Simulation summary

Calculations on an NbOI2-type monolayer of NbOBr2 (at +2% strain along the metal-oxygen chain axis with the other axis held, uniform polarization reversal at fixed lattice) with DFT-r2SCAN (remark: not checked against measurements) yield an Eb for polarization reversal of 96.12 meV per 8-atom cell.
Calculations on a single layer of NbOI2-type NbOCl2 (at +4% strain along the halogen-bridged axis with the other axis held, uniform polarization reversal at fixed lattice) with DFT-r2SCAN (remark: not checked against measurements) yield an Eb for polarization reversal of 26.45 meV per 8-atom cell.